With PBEsol, we obtain for Co16CP15 in Cm a net spin moment of 0.00 μ_B/atom.

With r²SCAN, we obtain for SrCe2O4 in Fd-3m (remark: the magnetic order is undecided) a net spin moment of 0.29 μ_B/atom.

With optB88-vdW, we obtain for Nb5ZnS12 in P2/c a net spin moment of 0.00 μ_B/atom.

With r²SCAN, we obtain for lanthanum(III) molybdate in C2/c a net spin moment of 0.00 μ_B/atom.

With r²SCAN+rVV10, we obtain for RuMg15S16 in Im-3m a net spin moment of 0.00 μ_B/atom.

With r²SCAN+U, we obtain for WAs2O7 in P1 a net spin moment of 0.00 μ_B/atom.

With r²SCAN, we obtain for magnesium pyrovanadate in C2/c a net spin moment of 0.00 μ_B/atom.

Calculations on Be6Zn6CuGeS14 in R3 with r²SCANh yield a net spin moment of 0.00 μ_B/atom.

Calculations on Nb2Ba3O7 in I4/mmm with r²SCAN yield a net spin moment of 0.00 μ_B/atom.

With r²SCAN, we obtain for Al4Ta2C5 in R-3m a net spin moment of 0.00 μ_B/atom.

Calculations on In2PdRh2S2 in C2/m with HSE06 yield a net spin moment of 0.00 μ_B/atom.

Calculations on Pt2Co5 in C2/m with r²SCAN yield a net spin moment of 1.47 μ_B/atom.

With HSE06, we obtain for TiIn2ZnN4 in Pmn21 a net spin moment of 0.00 μ_B/atom.

With r²SCAN+U, we obtain for SnZn3La8Ba4O20 in P2 a net spin moment of 0.00 μ_B/atom.

Calculations on BiAg24Pd11 in Cm with r²SCAN yield a net spin moment of 0.00 μ_B/atom.

Calculations on cesium hydroselenide in Cmc21 with HSE06 yield a net spin moment of 0.00 μ_B/atom.

With PBEsol, we obtain for Al2Mg3Ge3As8 in I-43m a net spin moment of 0.00 μ_B/atom.

With r²SCAN, we obtain for ZnBe2 in Fd-3m a net spin moment of 0.00 μ_B/atom.

Calculations on Pd9Ni6CsS2 in P-3 with r²SCAN (remark: the magnetic order is undecided) yield a net spin moment of 0.42 μ_B/atom.

With r²SCAN, we obtain for Ti6Al2Ge4C3 in C2/c a net spin moment of 0.00 μ_B/atom.

Calculations on In2Ta7C6 in P-3m1 with r²SCAN yield a net spin moment of 0.00 μ_B/atom.

Calculations on GaCo16Nb16Ge15 in P-42m with PBEsol yield a net spin moment of 0.00 μ_B/atom.

With r²SCAN, we obtain for Zn3Ni2Hf in P6/mmm a net spin moment of 0.00 μ_B/atom.

With r²SCAN+U+rVV10, we obtain for TlCa7W8O32 in P-4 a net spin moment of 0.00 μ_B/atom.

Calculations on Sc6IrO12 in R-3 with r²SCAN yield a net spin moment of 0.00 μ_B/atom.

Calculations on In3B7N10 in P-6 with r²SCAN yield a net spin moment of 0.00 μ_B/atom.

With HSE06+D3, we obtain for HfCaGe2Se6 in R3 a net spin moment of 0.00 μ_B/atom.

Calculations on GeSe in Pnnm with r²SCAN+D4 yield a net spin moment of 0.00 μ_B/atom.

With HSEsol, we obtain for CaSr2Li4Si2N6 in C2/m a net spin moment of 0.00 μ_B/atom.

Calculations on MoWO6 in Pc with r²SCAN yield a net spin moment of 0.00 μ_B/atom.

Calculations on Al9Cu3Pd4 in P-3m1 with r²SCAN yield a net spin moment of 0.00 μ_B/atom.

With r²SCAN, we obtain for Al2PdIr3NiZr2RbAs2 in P3m1 a net spin moment of 0.00 μ_B/atom.